PtRuTaTi in Pmmm, #47 by DFT (LDA) => near-Fermi-level density of states (DOS, window half-width ≈ 0.2 eV) 0.985 states/eV per atom, average Fermi velocity 4.358 10⁵ m/s
Al3Co3Ti2 in P-4m2, #115, +1.5% biaxial strain parallel to (001) by DFT-r2SCAN => near-Fermi-level density of states (DOS, window half-width ≈ 0.2 eV) 0.902 states/eV per atom
Si2CSn in Pmm2, #25, P = 2.5 GPa by DFT-PBE => near-Fermi-level density of states (DOS, window half-width ≈ 0.2 eV) 0.243 states/eV per atom, average Fermi velocity 8.746 10⁵ m/s
Al2CoW in P4/mmm, #123 by DFT-PBEsol => near-Fermi-level density of states (DOS, window half-width ≈ 0.2 eV) 0.526 states/eV per atom, average Fermi velocity 4.202 10⁵ m/s
niobium metal in Im-3m, #229 by DFT-PBEsol => near-Fermi-level density of states (DOS, window half-width ≈ 0.2 eV) 1.445 states/eV per atom, average Fermi velocity 5.853 10⁵ m/s
B2 AuY in Pm-3m by BLYP => near-Fermi-level density of states (DOS, window half-width ≈ 0.2 eV) 0.584 states/eV per atom, average Fermi velocity 6.232 10⁵ m/s, GH 29.37 GPa, VRH Young's modulus 78.93 GPa, elastic constant C11 118.6 GPa, elastic constant C12 67.20 GPa
Ni4GeSn in P-6m2, #187, P = 2.5 GPa by DFT-PBEsol => near-Fermi-level density of states (DOS, window half-width ≈ 0.2 eV) 0.601 states/eV per atom
Co2FeCrN4 in Cm, #8, -1.5% biaxial strain in (001), no Poisson relaxation by DFT-PBEsol => near-Fermi-level density of states (DOS, window half-width ≈ 0.2 eV) 0.694 states/eV per atom, total energy per atom referenced to zero strain 7.656 meV/atom, average in-plane normal stress (+ tensile, − compressive) -8.401 GPa
V2WTi2C5 in R-3m by DFT-PBEsol => near-Fermi-level density of states (DOS, window half-width ≈ 0.2 eV) 0.344 states/eV per atom
Al5Cu4Ag in C2/m, #12, +2.4% [010] uniaxial strain by DFT-PBE => near-Fermi-level density of states (DOS, window half-width ≈ 0.2 eV) 0.225 states/eV per atom, total energy per atom referenced to zero strain 3.488 meV/atom, σ (uniaxial, tension positive) 3.292 GPa
SnGe in P6_3mc, #186 by DFT-PBEsol (remark: doubtful) => near-Fermi-level density of states (DOS, window half-width ≈ 0.2 eV) 0.042 states/eV per atom
HgAc4LiGe2 in R-3m, #166, +3% uniaxial deformation along [0001], cell otherwise fixed by DFT-PBEsol => near-Fermi-level density of states (DOS, window half-width ≈ 0.2 eV) 0.942 states/eV per atom, total energy per atom referenced to zero strain 5.670 meV/atom, σ (uniaxial, tension positive) 1.960 GPa
alpha-W2C in P-3m1 by RPBE => near-Fermi-level density of states (DOS, window half-width ≈ 0.2 eV) 0.469 states/eV per atom, average Fermi velocity 6.871 10⁵ m/s
Al2Sn in Immm, #71 by rSCAN => near-Fermi-level density of states (DOS, window half-width ≈ 0.2 eV) 0.423 states/eV per atom, average Fermi velocity 14.77 10⁵ m/s
Ni3PtGeSi3 in Pm, #6, +4.5% biaxial strain in (010), no Poisson relaxation by WC => near-Fermi-level density of states (DOS, window half-width ≈ 0.2 eV) 0.365 states/eV per atom
MoWGe2Si2 in Amm2, #38 by WC (remark: doubtful) => near-Fermi-level density of states (DOS, window half-width ≈ 0.2 eV) 0.159 states/eV per atom